Within r²SCAN+rVV10, MgGe2I6 (C2/m) is found to have a me* of 0.48 m0.

BiSb3S2Te4 (Pm) was studied in TASK, where its me* equals 0.19 m0.